First-principles data

trigonal Cd6S2SeTe3 (space group #156), neutral vacancy on the sulfur sublattice (site 2 of 2), 36-site supercell, all Δμ = 0 relative to the elemental phases by hybrid DFT (HSE06) -> formation energy 3.0 eV
Ba3SrTa2O9 (space group P-3m1), H substituting for O (6-fold site), 1 in 27 by DFT (LDA) (remark: doubtful: it includes the strain energy of another functional's geometry) -> substitution energy 5.5 eV
monoclinic Sr2CoZnO2Se2 (space group #8) by r2SCAN+rVV10 -> theoretical widest gap near the Fermi level 1.292 eV, theoretical gap between filled and empty levels 1.292 eV
Y2Ge3 (space group Immm), (001) surface, 4.2 Å film by DFT (LDA) (remark: doubtful: it includes the strain energy of another functional's geometry) -> surface energy 1.8 J/m²
KNaWO2F4 (space group P4/nmm), N substituting for O (site 1 of 2), 25% N by DD-RSH-CAM -> net spin moment of the cell 1 μB, largest spin moment on one atom 0.701 μB
triclinic copper(II) tantalate (100) surface (space group #2), 7.3 Å slab by DFT-PBEsol (remark: not the ground state) -> electron affinity 5.6 eV
monoclinic Pd2Au2AgCu2 (space group #12) by r2SCAN+SOC -> theoretical band gap 0.0 eV
trigonal Ru4Co7Ni (space group #156), platinum substituting for ruthenium (site 4 of 4), x_Pt = 25% by DFT-PBEsol (remark: doubtful) -> largest spin moment on one atom 1.773 μB
kusachiite (copper bismuthate), silicon substituting for copper, substituted fraction x = 1/4 by DFT-PBEsol (remark: not the ground state) -> density of states within about 0.4 eV of the Fermi level 0.193 states/eV per atom, spin polarisation near the Fermi level -36.35 %, net spin moment of the cell 0.999 μB, largest spin moment on one atom 0.387 μB
tetragonal HfCoSi (100) surface (space group #129), 11.1 Å slab by HISS (remark: doubtful: it includes the strain energy of another functional's geometry) -> surface energy 2.8 J/m²
tetragonal Sr2MgPd4Si3 (space group #115) by DFT (r2SCAN) -> lattice constant a 4.322 Å, lattice constant c 10.25 Å
monoclinic Cd6Zn3HgSe2Te8 (space group #6) by evGW@r2SCAN -> theoretical band gap 1.4 eV
sanguite (KCuCl3) (space group P21/c), (001) surface, 8.6 Å film by DFT (r2SCAN) (remark: not the ground state; doubtful) -> electron affinity 5.8 eV
orthorhombic Rb2TiF5 (100) surface (space group #71), 10.0 Å slab by DFT (r2SCAN) (remark: doubtful: the cells may differ in a second way, such as a distortion that only some of them made, so their differences needn't come from the stated change) -> surface energy 0.4 J/m²
Ti5V3C4 (space group Cm), neutral C vacancy (site 3 of 4), 36-atom cell by hybrid DFT (HSE06) -> density of states within about 0.4 eV of the Fermi level 0.492 states/eV per atom
orthorhombic Fe3CoB2 (space group #42) by MACE-MPA-0 (machine-learned potential) -> formation energy -0.3 eV per atom
monoclinic Ba2In2Bi2P (010) surface (space group #12), 8.6 Å slab by DFT (r2SCAN) -> density of states within about 0.2 eV of the Fermi level 0.072 states/eV per atom
tetragonal PdAg2 (001) surface (space group #139), 17.8 Å slab by hybrid DFT (HSE06) -> density of states within about 0.2 eV of the Fermi level 0.279 states/eV per atom
monoclinic Mg4Te3S (space group #8) by DFT-PBEsol -> longitudinal speed of sound in a polycrystal 3.961 km/s, transverse speed of sound in a polycrystal 1.853 km/s, elastic Debye temperature 199.3 K
Cd8TeSe4S3 (space group P3m1) by DFT (r2SCAN) -> formation energy -0.7 eV per atom
Pd3Ge (space group I4/mcm), Cu substituting for Pd (13-fold site), 1 in 24 by r2SCAN+D3(BJ)-ATM -> density of states within about 0.4 eV of the Fermi level 0.282 states/eV per atom
tetragonal Cs2PtF4Cl2 (100) surface (space group #139), 13.9 Å slab by DFT (r2SCAN) -> theoretical band gap 2.2 eV
monoclinic Sc2RuGeSi (010) surface (space group #12), 6.1 Å slab by DFT-PBEsol -> work function 4.1 eV
monoclinic elemental silicon (space group #11), substitutional carbon impurity (site 6 of 9), substituted fraction x = 1/36 by hybrid DFT (HSE06) (remark: doubtful: it includes the strain energy of another functional's geometry) -> substitution energy 1.7 eV